BaAg6Sn2 [P4/mmm]
functional: r²SCAN
unscreened free-carrier plasma energy ħω_p: 4.85 eV
lowest plasmon excitation energy: 8.23 eV
LSPR quality factor −ε′/ε″ (λ = 633 nm): 0.34
total solar absorptance of an opaque surface: 37 %
fraction of daylight transmitted by a 10-nm-thick film: 31 %
spectral width of the indefinite-permittivity range: 0.00 eV

Pd8Sn2As [P4/mmm]
functional: r²SCAN
unscreened free-carrier plasma energy ħω_p: 3.21 eV
minimum unscreened plasma energy over polarizations: 3.10 eV
LSPR quality factor −ε′/ε″ (λ = 633 nm): 0.28
total solar absorptance of an opaque surface: 37 %
fraction of daylight transmitted by a 10-nm-thick film: 20 %
spectral width of the indefinite-permittivity range: 0.00 eV

La2Pd2Cu15 [R-3m]
functional: r²SCAN
unscreened free-carrier plasma energy ħω_p: 3.58 eV
minimum unscreened plasma energy over polarizations: 3.18 eV
lowest plasmon excitation energy: 8.04 eV
LSPR quality factor −ε′/ε″ (λ = 633 nm): 0.38
total solar absorptance of an opaque surface: 32 %
fraction of daylight transmitted by a 10-nm-thick film: 26 %

InZrTe2 [R3m]
functional: r2SCAN+rVV10
unscreened free-carrier plasma energy ħω_p: 3.08 eV
minimum unscreened plasma energy over polarizations: 2.18 eV
lowest plasmon excitation energy: 15.31 eV
interband absorption onset energy: 0.42 eV
total solar absorptance of an opaque surface: 56 %
fraction of daylight transmitted by a 10-nm-thick film: 46 %

Ca4In2Ga [R-3m]
functional: r²SCAN
unscreened free-carrier plasma energy ħω_p: 2.65 eV
minimum unscreened plasma energy over polarizations: 2.32 eV
lowest plasmon excitation energy: 10.27 eV
LSPR quality factor −ε′/ε″ (λ = 633 nm): 0.65
total solar absorptance of an opaque surface: 38 %
fraction of daylight transmitted by a 10-nm-thick film: 35 %

Ca2SnN [Cmcm]
functional: r²SCAN
unscreened free-carrier plasma energy ħω_p: 4.17 eV
minimum unscreened plasma energy over polarizations: 0.35 eV
lowest plasmon excitation energy: 2.67 eV
interband absorption onset energy: 0.44 eV
width of the transparent region above the plasmon frequency: 0.00 eV
total solar absorptance of an opaque surface: 50 %

B33 ZrPd
functional: r²SCAN
unscreened free-carrier plasma energy ħω_p: 3.51 eV
minimum unscreened plasma energy over polarizations: 3.23 eV
lowest plasmon excitation energy: 12.31 eV
LSPR quality factor −ε′/ε″ (λ = 633 nm): 0.16
total solar absorptance of an opaque surface: 42 %
fraction of daylight transmitted by a 10-nm-thick film: 28 %

Ni3ZnB [Pmma]
functional: r²SCAN
unscreened free-carrier plasma energy ħω_p: 4.30 eV
minimum unscreened plasma energy over polarizations: 3.46 eV
lowest plasmon excitation energy: 14.68 eV
LSPR quality factor −ε′/ε″ (λ = 633 nm): 0.20
total solar absorptance of an opaque surface: 39 %
fraction of daylight transmitted by a 10-nm-thick film: 25 %

Sc2TiRh5Si2 [P4/mbm]
functional: r²SCAN
unscreened free-carrier plasma energy ħω_p: 4.08 eV
minimum unscreened plasma energy over polarizations: 1.58 eV
lowest plasmon excitation energy: 18.68 eV
total solar absorptance of an opaque surface: 44 %
fraction of daylight transmitted by a 10-nm-thick film: 23 %
spectral width of the indefinite-permittivity range: 0.00 eV

MgTiPdPt [F-43m]
functional: r²SCAN
unscreened free-carrier plasma energy ħω_p: 4.49 eV
lowest plasmon excitation energy: 10.03 eV
LSPR quality factor −ε′/ε″ (λ = 633 nm): 0.15
total solar absorptance of an opaque surface: 41 %
fraction of daylight transmitted by a 10-nm-thick film: 35 %
average interband dielectric loss factor ε″ over the 800–2500 nm band: 41

Pd3AuB [C2/m]
functional: r²SCAN
unscreened free-carrier plasma energy ħω_p: 5.94 eV
minimum unscreened plasma energy over polarizations: 5.54 eV
lowest plasmon excitation energy: 21.49 eV
LSPR quality factor −ε′/ε″ (λ = 633 nm): 0.49
total solar absorptance of an opaque surface: 34 %
fraction of daylight transmitted by a 10-nm-thick film: 33 %

Ba6Sn2NS [Fm-3m]
functional: r2SCAN+rVV10
unscreened free-carrier plasma energy ħω_p: 1.86 eV
lowest plasmon excitation energy: 4.15 eV
width of the transparent region above the plasmon frequency: 0.00 eV
total solar absorptance of an opaque surface: 66 %
fraction of daylight transmitted by a 10-nm-thick film: 39 %
average interband dielectric loss factor ε″ over the 800–2500 nm band: 3.5

La2Pd3AuSn2 [P3m1]
functional: r²SCAN
unscreened free-carrier plasma energy ħω_p: 4.08 eV
minimum unscreened plasma energy over polarizations: 2.81 eV
lowest plasmon excitation energy: 12.18 eV
total solar absorptance of an opaque surface: 44 %
fraction of daylight transmitted by a 10-nm-thick film: 43 %
spectral width of the indefinite-permittivity range: 0.00 eV

B2 ScIr [Pm-3m]
functional: r²SCAN
unscreened free-carrier plasma energy ħω_p: 3.63 eV
LSPR quality factor −ε′/ε″ (λ = 633 nm): 0.81
total solar absorptance of an opaque surface: 37 %
fraction of daylight transmitted by a 10-nm-thick film: 41 %
average interband dielectric loss factor ε″ over the 800–2500 nm band: 63

Pd3TiSe4 [P-43m]
functional: r2SCAN+rVV10
unscreened free-carrier plasma energy ħω_p: 2.70 eV
lowest plasmon excitation energy: 2.11 eV
width of the transparent region above the plasmon frequency: 0.00 eV
LSPR quality factor −ε′/ε″ (λ = 633 nm): 1.1
total solar absorptance of an opaque surface: 53 %
fraction of daylight transmitted by a 10-nm-thick film: 72 %

Zr2AlSi3 [Amm2]
functional: r²SCAN
unscreened free-carrier plasma energy ħω_p: 3.52 eV
minimum unscreened plasma energy over polarizations: 2.63 eV
lowest plasmon excitation energy: 17.79 eV
total solar absorptance of an opaque surface: 47 %
fraction of daylight transmitted by a 10-nm-thick film: 21 %
spectral width of the indefinite-permittivity range: 0.00 eV

Ca3CuAl3Sn2 [P-62m]
functional: r²SCAN
unscreened free-carrier plasma energy ħω_p: 2.98 eV
lowest plasmon excitation energy: 13.24 eV
LSPR quality factor −ε′/ε″ (λ = 633 nm): 0.08
total solar absorptance of an opaque surface: 41 %
fraction of daylight transmitted by a 10-nm-thick film: 21 %
spectral width of the indefinite-permittivity range: 0.00 eV

HfZrTa2Si2 [I4mm]
functional: r²SCAN
unscreened free-carrier plasma energy ħω_p: 4.31 eV
minimum unscreened plasma energy over polarizations: 3.67 eV
lowest plasmon excitation energy: 18.84 eV
total solar absorptance of an opaque surface: 44 %
fraction of daylight transmitted by a 10-nm-thick film: 22 %
spectral width of the indefinite-permittivity range: 0.00 eV

Hf5Rh4Pd [P4/mmm]
functional: r²SCAN
unscreened free-carrier plasma energy ħω_p: 5.83 eV
minimum unscreened plasma energy over polarizations: 3.62 eV
lowest plasmon excitation energy: 12.14 eV
LSPR quality factor −ε′/ε″ (λ = 633 nm): 1.0
total solar absorptance of an opaque surface: 36 %
fraction of daylight transmitted by a 10-nm-thick film: 56 %

Co4GaAl3 [Pmmm]
functional: r²SCAN
unscreened free-carrier plasma energy ħω_p: 4.08 eV
minimum unscreened plasma energy over polarizations: 3.64 eV
total solar absorptance of an opaque surface: 49 %
fraction of daylight transmitted by a 10-nm-thick film: 28 %
average interband dielectric loss factor ε″ over the 800–2500 nm band: 22

SrIr5Zn7 [Imm2]
functional: r²SCAN
unscreened free-carrier plasma energy ħω_p: 2.62 eV
minimum unscreened plasma energy over polarizations: 1.86 eV
lowest plasmon excitation energy: 13.84 eV
LSPR quality factor −ε′/ε″ (λ = 633 nm): 0.10
total solar absorptance of an opaque surface: 40 %
fraction of daylight transmitted by a 10-nm-thick film: 23 %

La2CoCuC [P4/mmm]
functional: r²SCAN
unscreened free-carrier plasma energy ħω_p: 2.83 eV
minimum unscreened plasma energy over polarizations: 2.60 eV
lowest plasmon excitation energy: 12.58 eV
LSPR quality factor −ε′/ε″ (λ = 633 nm): 0.04
total solar absorptance of an opaque surface: 46 %
fraction of daylight transmitted by a 10-nm-thick film: 29 %

Hf3NiAu2Al3 [P-62m]
functional: r²SCAN
unscreened free-carrier plasma energy ħω_p: 2.59 eV
minimum unscreened plasma energy over polarizations: 1.95 eV
lowest plasmon excitation energy: 15.96 eV
total solar absorptance of an opaque surface: 44 %
fraction of daylight transmitted by a 10-nm-thick film: 22 %
spectral width of the indefinite-permittivity range: 0.00 eV

Y3SnSe2 [C2/c]
functional: r2SCAN+rVV10
unscreened free-carrier plasma energy ħω_p: 3.70 eV
lowest plasmon excitation energy: 15.07 eV
total solar absorptance of an opaque surface: 60 %
fraction of daylight transmitted by a 10-nm-thick film: 42 %
spectral width of the indefinite-permittivity range: 0.00 eV
average interband dielectric loss factor ε″ over the 800–2500 nm band: 6.9